Calculated properties

r²SCAN gives Y5ScC4 [C2/m] a ρ_calc of 4.373 g/cm³, a mean nearest-neighbour (NN) spacing of 2.398 Å, a unit cell dimension a of 19.35 Å, a b of 3.580 Å, a c-axis length of 6.214 Å and an angle between the a and c axes of the conventional cell of 108.5 °. HSE12s predicts that Fe2CoPd3 [P2/m] has a magnetization M of 1.7 Bohr magnetons per atom. GGA-PBEsol predicts that tetragonal In2Ag2SnSb (indium silver tin antimonide) [P4mm] has a mean atomic volume of 23 Å3/atom. HSE06 gives rhombohedral InGa4N4Sb [R3m] a calculated energy band gap of 0.0 eV.